We ran DFT-PBEsol on a La4SnSe3(100) slab (I4/mmm, no. 139) (15.4 Å film) and found that its surface energy is 0.6 J/m². When a Sc5As4S(110) slab (I4/m, no. 87) (12.0 Å film) is calculated with DFT-HSE06 (remark: doubtful: it includes the strain energy of another functional's geometry), the surface energy is 1.2 J/m². We ran DFT-PBEsol on a Hf4C3(10-11) slab (R-3m, no. 166) (8.5 Å film) and found that its surface energy is 3.5 J/m². When a TiV2Ru(110) slab (F-43m, no. 216) (8.5 Å film) is calculated with DFT (LDA) (remark: doubtful: it includes the strain energy of another functional's geometry), the surface energy is 2.9 J/m². When a Ca2Sn2AsP(110) slab (P4mm, no. 99) (8.9 Å film) is calculated with BEEF-vdW (remark: doubtful: it includes the strain energy of another functional's geometry), the surface energy is 0.4 J/m². We ran HISS on a SrCaO4(010) slab (C2/m, no. 12) (4.7 Å film) (remark: doubtful: it includes the strain energy of another functional's geometry) and found that its surface energy is 0.7 J/m². We ran HSE12s+SOC on a CaAl2Si2-type BaMg2As2(11-20) slab (11.2 Å film) (remark: doubtful: it includes the strain energy of another functional's geometry) and found that its surface energy is 0.7 J/m². When a Ta3Mo4Cr(110) slab (P4/mmm, no. 123) (8.9 Å film) is calculated with DFT-r2SCAN, the surface energy is 2.9 J/m². When a Sc3SnO(100) slab (P4/mbm, no. 127) (9.2 Å film) is calculated with optB88-vdW (remark: doubtful: it includes the strain energy of another functional's geometry), the surface energy is 1.5 J/m². We ran DFT-HSE06 on a HfMoSb4(010) slab (Cm, no. 8) (9.0 Å film) (remark: doubtful: it includes the strain energy of another functional's geometry) and found that its surface energy is 1.3 J/m². We ran DFT-r2SCAN on a LaRuNiGa2(100) slab (P4/nmm, no. 129) (8.7 Å film) and found that its surface energy is 1.4 J/m². We ran PET-OMat-S+D3(BJ) (machine-learned potential) on a MgZn2SSe2(100) slab (Imm2, no. 44) (9.9 Å film) and found that its surface energy is 0.6 J/m². When a Sc2NiCu6(100) slab (C2/m, no. 12) (10.9 Å film) is calculated with DFT-PBEsol, the surface energy is 2.0 J/m². We ran SevenNet-0 (machine-learned potential) on a BaSF(100) slab (C2/m, no. 12) (11.7 Å film) and found that its surface energy is 0.5 J/m². We ran DFT-r2SCAN on a LaPd2GaGe(100) slab (P4/nmm, no. 129) (8.6 Å film) and found that its surface energy is 1.2 J/m². When a V3B3C(001) slab (Cmcm, no. 63) (7.4 Å film) is calculated with r2SCAN-L (remark: doubtful: it includes the strain energy of another functional's geometry), the surface energy is 3.4 J/m².